CaHe2TiF6 in Fm-3m, No. 225 | PET-MAD-S 1.6 (machine-learned potential) (remark: without LO-TO splitting) | ω_max(Γ) 618 cm^-1